Formula	Symmetry	System	Theory	Result	experimental value
Ge5 N21 Ti24	P-3m1, no. 164	-	DFT-PBEsol	density 5.72 g/cm³; energy above competing phases 14 meV/atom; states at Fermi level 0.44 per eV per atom	-
indium tin telluride (In3Sn2Te6)	R-3m, no. 166	-	r2SCAN+rVV10	density 6.52 g/cm³; energy above competing phases 22 meV/atom; cohesive energy 3.07 eV/atom; states at Fermi level 0.30 per eV per atom	-
zirconium tin boride (Zr3Sn2B4)	P-3m1, no. 164	-	DFT-r2SCAN	density 7.03 g/cm³; energy above competing phases 99 meV/atom; cohesive energy 6.13 eV/atom; states at Fermi level 0.19 per eV per atom	-
Ag35Se	P-6m2	-	DFT-r2SCAN	density 10.18 g/cm³; energy above competing phases 16 meV/atom; cohesive energy 2.85 eV/atom; states at Fermi level 0.26 per eV per atom	-
intermetallic Ta3IrAl2	P6/mmm, no. 191	-	DFT-r2SCAN	density 13.30 g/cm³; energy above competing phases 200 meV/atom; cohesive energy 6.73 eV/atom; states at Fermi level 0.48 per eV per atom	-
Cu1 O3 Si1	C2/m, no. 12	-	r2SCAN+U+rVV10	density 3.34 g/cm³; energy above competing phases 73 meV/atom	-
Au14 C8 Pd2 Ta3 Ti9	P-3m1, no. 164	-	DFT-r2SCAN	density 12.87 g/cm³; energy above competing phases 19 meV/atom; cohesive energy 5.68 eV/atom; states at Fermi level 0.32 per eV per atom	-
Se1 Si1 Zr1	P4/nmm, no. 129	-	DFT-r2SCAN	density 5.84 g/cm³; energy above competing phases -87 meV/atom; cohesive energy 5.50 eV/atom; states at Fermi level 0.08 per eV per atom	density = 5.98 g/cm³ (tetragonal, X-ray density)
Nb5Pb2Te2	Cmmm	-	r2SCAN+rVV10	density 9.38 g/cm³; energy above competing phases 108 meV/atom; cohesive energy 5.14 eV/atom; states at Fermi level 0.58 per eV per atom	-
iron arsenide (Fe2As)	P-62m, no. 189	-	OFR2	density 8.47 g/cm³; states at Fermi level 0.53 per eV per atom	-
CaPm31N31S	I4mm	-	DFT-r2SCAN	density 7.74 g/cm³	-
Ag7 As16 Be1 Cd1 In23 Se16	P1, no. 1	-	HSEsol	density 5.71 g/cm³; energy above competing phases 19 meV/atom	-
F12 Mo1 Te1	P21/m, no. 11	-	r2SCAN+rVV10	density 3.95 g/cm³; energy above competing phases 0 meV/atom; cohesive energy 3.83 eV/atom	-
Mg38 S6 Se31 Te1	P-6, no. 174	-	DFT-r2SCAN	density 3.98 g/cm³; energy above competing phases 35 meV/atom; cohesive energy 3.61 eV/atom	-
sodium copper sulfide (NaCu3S2)	R32, no. 155	non-spin-polarized	r2SCAN+rVV10	density 4.62 g/cm³; cohesive energy 3.77 eV/atom	-
lead cadmium sulfide (PbCd2S3)	P-3m1, no. 164	-	r2SCAN+rVV10	density 6.67 g/cm³; energy above competing phases 35 meV/atom; cohesive energy 3.21 eV/atom	-
LaIrO4	P21/c	-	DFT-r2SCAN	density 8.24 g/cm³; energy above competing phases 37 meV/atom; cohesive energy 5.79 eV/atom; states at Fermi level 0.25 per eV per atom	-
C1 Hf2 N4	P-3m1, no. 164	-	DFT-r2SCAN	density 8.22 g/cm³; energy above competing phases -38 meV/atom; cohesive energy 6.96 eV/atom	-
As2 Ga2 Sc1 Te2	P-3m1, no. 164	-	r2SCAN+rVV10	density 5.11 g/cm³; energy above competing phases 213 meV/atom; cohesive energy 3.62 eV/atom; states at Fermi level 0.26 per eV per atom	-
SrGaSbO	P63mc	-	r2SCAN+rVV10	density 5.24 g/cm³; energy above competing phases 7 meV/atom; cohesive energy 4.32 eV/atom	-
Li2GdSiN3	C2/m	-	r2SCAN+rVV10	density 4.61 g/cm³; energy above competing phases 171 meV/atom; cohesive energy 5.01 eV/atom	-
thulium platinum arsenide (TmPtAs)	P-6m2, no. 187	-	revTPSS	density 12.73 g/cm³; states at Fermi level 0.38 per eV per atom	-
intermetallic K2Pt2In	P-3m1, no. 164	-	r2SCAN+rVV10	density 7.33 g/cm³; cohesive energy 3.60 eV/atom; states at Fermi level 0.34 per eV per atom	-
intermetallic Ni2Cu3Zn4Sn	R3m, no. 160	-	DFT-HSE06	density 8.57 g/cm³; energy above competing phases 47 meV/atom	-